crystal & symmetry & functional & electronic DOS in a window of about ±0.2 eV centered on the Fermi energy [states/eV per atom] \\
\hline
Ti3Pt & Pm-3n & rVV10 & 1.317 \\